Compound & Symmetry & Theory & Cell volume per atom [Å3/atom] \\
\hline
HfGe$_2$F$_8$ & C2/m, monoclinic & r2SCAN+D4 & 15 \\